O absorbed interstitially just under the (111) surface of Pt, least tightly bound of 7 adsorbed O per cell (14.8 per nm²), incorporated at its most favorable site up to 2.15 Å into the slab, with the others kept on the surface by rev-vdW-DF2 (remark: a host atom moved far off its site; metastable, as a structure with a displaced host atom lies lower) -> z(O) − z(top atoms of clean surface) -0.51 angstrom, minimum O–Pt interatomic distance 1.96 angstrom, nearest-neighbor O–O distance between this atom and the rest of the layer 2.62 angstrom, O Bader charge -0.75 e
saddle point for O migration into the Al-terminated (100) surface of RuAl, adsorbed oxygen at 5.6 atoms per nm² (4 per cell), only the most loosely bound atom going subsurface, between its most favorable sites on the surface and at most 2.15 Å below it by rev-vdW-DF2 (remark: the saddle leads to a state with another adatom moved) -> z(O) − z(top atoms of clean surface) -0.32 angstrom, minimum O–Al interatomic distance 1.78 angstrom, minimum O–Ru interatomic distance 1.95 angstrom, nearest-neighbor O–O distance between this atom and the rest of the layer 2.36 angstrom, O Bader charge -1.37 e